DFT results

formula; system; method; direction-independent on-site spring constant k of germanium [eV/Å²]
silicon-I; Ge_Si center, zero net charge; hybrid DFT (HSE06); 13.6
3C-silicon carbide; Ge_Si center, zero net charge; DFT-PBEsol; 24.0
cubic aluminum arsenide; Ge_As center, charge state -1; hybrid DFT (HSE06); 12.1